Calculated properties

As dangling bond (backed by one As, one Ga and one In) with added F near the interface of Al2O3 on As-terminated In0.5Ga0.5As(001), at a depth of 0.9 Å in In0.5Ga0.5As, measured from interface 1 between its upper As-terminated (001) face and Al2O3
functional: TASK
remark: one site in one model; one charge is only metastable; a lower structure may be missing; the passivant doesn't stay bonded at the defect; the defect moves or rebonds away from this site; the same calculation in HSE06 missed its lab check
(0/-1) charge transition level above the VBM of In0.5Ga0.5As: -0.43 eV